DFT-HSE06 run on (O2)Te16O32F30 (P1) (remark: the magnetic order is undecided) finished: magnetic moment per atom = 0.01 Bohr magnetons per atom
DFT-r2SCAN run on NbCoP (No. 62) finished: magnetic moment per atom = 0.25 Bohr magnetons per atom
r2SCAN+U run on In2CrO3 (No. 1) (remark: the magnetic order is undecided) finished: magnetic moment per atom = 0.10 Bohr magnetons per atom
r2SCAN+rVV10 run on AlSn3Sb3 (R3m) finished: magnetic moment per atom = 0.00 Bohr magnetons per atom